Within r²SCAN, Ba2LaTaO6 in No. 148 (+0.8% uniaxial strain along [1-100]) (remark: doubtful: the cells may differ in a second way, such as a distortion that only some of them made, so their differences needn't come from the stated change) is found to have a uniaxial stress (tension positive) of 0.643 GPa.